Simulation summary

We ran TASK on substitutional In on an Hf site near the amorphous HfO2/amorphous InGa3Zn2O8 interface (1.5 Å into the amorphous HfO2 from interface 1, at a site bonded to 5 O) (remark: one site in one model; one charge is only metastable; the glass itself may hold the carrier; the same calculation in HSE06 missed its lab check) and found that its Fermi level above the amorphous InGa3Zn2O8 VBM at which charge states 0 and -1 have equal formation energy is 0.10 eV.
When Zn on Al's site near the interface of amorphous Al2O3 on amorphous InGa3Zn2O8 (0.2 Å into the amorphous Al2O3 from interface 2, at a site bonded to 4 O) is calculated with HSE06 (remark: one site in one model; involves a charge at which the stack's own anions bond to each other; this method missed its lab check), the Fermi level above the amorphous InGa3Zn2O8 VBM at which charge states +1 and -1 have equal formation energy is 1.47 eV, the conduction band minimum of amorphous InGa3Zn2O8 minus the (+1/-1) charge transition level is 1.39 eV, the Fermi level above the amorphous Al2O3 VBM at which charge states +1 and -1 have equal formation energy is 1.10 eV and the conduction band minimum of amorphous Al2O3 minus the (+1/-1) charge transition level is 4.33 eV.